Simulation summary

At the r2SCAN level, CuNi6O12 (space group I-4m2, #119) shows a cell volume per atom of 9.9 Å³ per atom.
According to rev-vdW-DF2, InWN2 (space group P-6m2, #187) has a cell volume per atom of 13.0 Å³ per atom.
According to r2SCAN, HgPdTe (space group Pnma) has a cell volume per atom of 25.1 Å³ per atom.
According to r2SCAN, Ca9Pd (space group P63/mcm, #193) has a cell volume per atom of 40.2 Å³ per atom.